Simulation summary

DFT (r2SCAN) run on (321) twin boundary in rutile SnO2 (remark: from thin grains and few k-points, so it can be tenths of an eV off) finished: highest occupied level relative to the bulk valence band maximum = 0.17 eV, lowest empty level relative to the bulk conduction band minimum = -0.24 eV
DFT (PBEsol) run on the Σ3 (111)[1-10] symmetric tilt grain boundary in rock-salt MgO (remark: from thin grains and few k-points, so it can be tenths of an eV off) finished: highest occupied level relative to the bulk valence band maximum = 0.33 eV, lowest empty level relative to the bulk conduction band minimum = 0.00 eV
DFT (r2SCAN) run on Σ9 (771)/(-5-57)[1-10] asymmetric tilt grain boundary in diamond-cubic Si (remark: from thin grains and few k-points, so it can be tenths of an eV off; the two grains' band edges are offset, which narrows the gap; a lower structure may exist; may depend on the cell's size) finished: highest occupied level relative to the bulk valence band maximum = -0.09 eV, lowest empty level relative to the bulk conduction band minimum = 0.03 eV
DFT (PBEsol) run on (212) twin boundary in rutile TiO2 (remark: from thin grains and few k-points, so it can be tenths of an eV off; the two grains' band edges are offset, which narrows the gap; may depend on the cell's size) finished: highest occupied level relative to the bulk valence band maximum = -0.13 eV, lowest empty level relative to the bulk conduction band minimum = 0.11 eV
DFT (r2SCAN) run on the Σ11 (113)[1-10] symmetric tilt grain boundary in diamond-cubic C (remark: from thin grains and few k-points, so it can be tenths of an eV off) finished: highest occupied level relative to the bulk valence band maximum = -0.22 eV, lowest empty level relative to the bulk conduction band minimum = -0.56 eV
DFT (r2SCAN) run on the (-301) twin boundary in monoclinic HfO2 (remark: from thin grains and few k-points, so it can be tenths of an eV off; the two grains' band edges are offset, which narrows the gap; a lower structure may exist) finished: highest occupied level relative to the bulk valence band maximum = 0.23 eV, lowest empty level relative to the bulk conduction band minimum = 0.03 eV
DFT (r2SCAN) run on the (-211) twin boundary in monoclinic ZrO2 (remark: from thin grains and few k-points, so it can be tenths of an eV off; the two grains' band edges are offset, which narrows the gap; a lower structure may exist) finished: highest occupied level relative to the bulk valence band maximum = 0.03 eV, lowest empty level relative to the bulk conduction band minimum = 0.08 eV
DFT (r2SCAN) run on the Σ27 (115)[1-10] symmetric tilt grain boundary in diamond-cubic Ge (remark: from thin grains and few k-points, so it can be tenths of an eV off) finished: highest occupied level relative to the bulk valence band maximum = -0.37 eV, lowest empty level relative to the bulk conduction band minimum = 0.12 eV
DFT (PBEsol) run on (311) twinning boundary in the β polymorph of Ga2O3 (remark: from thin grains and few k-points, so it can be tenths of an eV off; a lower structure may exist) finished: highest occupied level relative to the bulk valence band maximum = 0.08 eV, lowest empty level relative to the bulk conduction band minimum = -0.18 eV